Calculations on RhSiSe (space group P21/c, #14) (no spin) with r2SCAN+rVV10 yield a ΔEf of -0.67 eV/atom. With HSE06+D3, we obtain for Mn2GeSe5 (space group P-1, #2) a calculated smallest direct gap of 0.57 eV and a calculated density of 5.44 g/cm³. Calculations on BiVO4 (space group Ama2, #40) with r²SCAN yield a shear modulus of 44 GPa and a modulus of elasticity of 103 GPa. Calculations on CdSnGe2Te4 (space group P4/mmm, #123) with r2SCAN+rVV10 yield a calculated density of 6.61 g/cm³, an energy above the lowest-energy combination of other phases of 67 meV per atom, a cohesive energy of the solid of 3.03 eV/atom and a DOS at the Fermi level of 0.05 per eV per atom. With r2SCAN+rVV10, we obtain for LiInPo2 (space group P-4m2, #115) a ΔEf of -0.52 eV/atom. With r2SCAN+rVV10, we obtain for Fe2VS4 (space group C2, #5) a calculated density of 4.29 g/cm³, an energy above the lowest-energy combination of other phases of 74 meV per atom and a cohesive energy of the solid of 4.61 eV/atom. With r²SCAN, we obtain for LiMnAl2 (space group P4/mmm, #123) a calculated density of 3.31 g/cm³ and a DOS at the Fermi level of 0.375 per eV per atom. Calculations on Bi2Ni2S5 (space group C2/m, #12) with r2SCAN+rVV10 yield a highest magnetic moment on any atom of 1.32 μB and a saturation magnetization of 0.00 T.